Crystal, Functional, Result
"Fm-3m Co2MnSi(110) on Fm-3m CdF2(110), fit 2", r2SCAN+rVV10, minimum atom–atom distance between film and substrate 1.95 Å; interface dipole potential 0.00802 eV
"film of tetragonal MnIr(110) on cubic SrTiO3(110), coincidence cell 2", r2SCAN+rVV10, minimum atom–atom distance between film and substrate 2.01 Å; interface dipole potential 0.795 eV
film of trigonal TiTe2(0001) on cubic KH(110), r2SCAN+rVV10, minimum atom–atom distance between film and substrate 3.29 Å; interface dipole potential 1.32 eV
"film of cubic Al(100) on orthorhombic SrZrO3(001), coincidence cell 4", r2SCAN+rVV10, minimum atom–atom distance between film and substrate 1.81 Å; interface dipole potential 2.05 eV
Fm-3m Pt(100) on I-4 ZnGa2Te4(100), r2SCAN+rVV10, minimum atom–atom distance between film and substrate 2.41 Å; interface dipole potential 0.342 eV
"film of hexagonal TiB2(0001) on hexagonal AlN(11-20), coincidence cell 4", r2SCAN+rVV10, minimum atom–atom distance between film and substrate 2.15 Å; interface dipole potential 1.42 eV
film of orthorhombic ZrSi2(010) on orthorhombic AlGaN2(100) [wurtzite (11-20)], r2SCAN+rVV10, minimum atom–atom distance between film and substrate 2.16 Å; interface dipole potential -0.568 eV
film of cubic Rh(111) on rhombohedral Al2O3(0001), r2SCAN+rVV10, minimum atom–atom distance between film and substrate 2.37 Å; interface dipole potential 1.37 eV
film of hexagonal Ti(0001) on GaSe(0001) [P63/mmc], r2SCAN+rVV10, minimum atom–atom distance between film and substrate 2.39 Å; interface dipole potential -0.518 eV
film of cubic Ag(110) on cubic CsBr(110), r2SCAN+rVV10, minimum atom–atom distance between film and substrate 2.94 Å; interface dipole potential 1.35 eV
"film of orthorhombic Cu3Al(100) on rhombohedral B(10-11), coincidence cell 2", r2SCAN+rVV10, minimum atom–atom distance between film and substrate 2.09 Å
"film of cubic Pt(100) on cubic NaCl(100), coincidence cell 2", r2SCAN+rVV10, minimum atom–atom distance between film and substrate 2.55 Å; interface dipole potential 2.21 eV
film of orthorhombic PtGe(001) on cubic LiCl(100), r2SCAN+rVV10, minimum atom–atom distance between film and substrate 2.82 Å; interface dipole potential 1.05 eV
film of cubic Ni3Si(100) on cubic SrTiO3(100), r2SCAN+rVV10, minimum atom–atom distance between film and substrate 1.92 Å; interface dipole potential 0.807 eV
film of orthorhombic Ni2Si(100) on cubic ZnAl2S4(100), r2SCAN+rVV10, minimum atom–atom distance between film and substrate 2.19 Å; interface dipole potential -0.397 eV
"Im-3m Li(100) on Fm-3m CaO(100), fit 2", r2SCAN+rVV10, minimum atom–atom distance between film and substrate 1.92 Å; interface dipole potential 2.00 eV
"film of tetragonal IrO2(100) on cubic BaF2(111), coincidence cell 4", r2SCAN+rVV10, minimum atom–atom distance between film and substrate 1.98 Å; interface dipole potential 1.20 eV
film of tetragonal ZrAl3(001) on cubic LiH(100), r2SCAN+rVV10, minimum atom–atom distance between film and substrate 2.14 Å; interface dipole potential 1.06 eV
Pnma PtSi(100) on P63mc AlN(10-10), r2SCAN+rVV10, minimum atom–atom distance between film and substrate 1.76 Å; interface dipole potential 0.809 eV
"P-3m1 Ta2C(0001) on P63mc GaN(0001)B, fit 3", r2SCAN+rVV10, minimum atom–atom distance between film and substrate 2.32 Å; interface dipole potential 0.391 eV
film of monoclinic MoTe2(001) on cubic SrS(100), r2SCAN+rVV10, minimum atom–atom distance between film and substrate 3.57 Å; interface dipole potential 0.407 eV
film of tetragonal TiSb2(101) on tetragonal ScVO4(101), r2SCAN+rVV10, minimum atom–atom distance between film and substrate 1.98 Å; interface dipole potential 0.622 eV
film of tetragonal Ta2Ni(110) on trigonal CaSb2O6(11-20), r2SCAN+rVV10, minimum atom–atom distance between film and substrate 2.00 Å; interface dipole potential -1.02 eV
Fm-3m Ir(111) on R-3c Al2O3(0001), r2SCAN+rVV10, minimum atom–atom distance between film and substrate 2.46 Å; interface dipole potential 1.81 eV